We ran r2SCAN on Y8CAs4S3 (space group R-3m) and found that its ε″ (interband, 0.5 eV) is 5.4, its ε″ (interband, 0.75 eV) is 3.8, its ε″ (interband, 1 eV) is 1.3, its ε″ (interband, 1.25 eV) is 2.2, its ε″ (interband, 1.5 eV) is 5.7 and its ε″ (interband, 2 eV) is 5.7.
When C2H6N4S (space group C2/c) is calculated with r2SCAN+rVV10, the S 3p orbital occupancy per atom is 4.5 and the S 3p-band center vs. VBM (occupied states) is -1.21 eV.
We ran r2SCAN+rVV10 on HgAg2F6 (space group P-1) and found that its E_form is -1.40 eV per atom.
We ran r2SCAN shifted to the HSE06 gap on stannite SnZnAg2S4 and found that its long-wavelength refractive index is 2.52, its high-frequency relative permittivity is 6.35, its 589 nm refractive index is 2.70, its long-wavelength birefringence is 0.082, its refractive-index anisotropy at 589 nm is 0.371 and its E_onset (direct absorption, α = 1/μm) is 1.37 eV.
We ran r2SCAN + SOC on Na2Ba2B10O19H2 (space group C2) and found that its r²SCAN energy gap with spin-orbit interaction is 5.47 eV.
When Rh4Mg3Y (space group P4/mmm) is calculated with r2SCAN, the density of states at the Fermi level is 0.47 per eV per atom.
When Mn5SiP2 (space group Immm) is calculated with r2SCAN, the volume-normalized absorption cross section of a small nanosphere in water (400–700 nm) is 16 μm²/μm³ and the volume-normalized absorption cross section of a small nanosphere in water (700–1350 nm) is 5.8 μm²/μm³.
We ran r2SCAN on ZnPt2RhMg2Y3 (space group Amm2) and found that its E_form is -0.91 eV per atom.
We ran r2SCAN on Rb3La2NdO6 (space group C2/m) and found that its mean atomic volume is 19.5 Å³ per atom.
We ran r2SCAN on Pd4SrAs3 (space group P4/mmm) and found that its E_form is -0.64 eV per atom.
We ran r2SCAN on Sr2Cu7Al12 (space group P-3) and found that its mean Sr Bader volume is 17.8 Å^3, its mean Cu Bader volume is 25.3 Å^3 and its mean Al Bader volume is 11.6 Å^3.
When Co2Se3S (space group C2/m) is calculated with r2SCAN+rVV10, the d_NN(Co–S) is 2.21 Å and the d_NN(Co–Se) is 2.34 Å.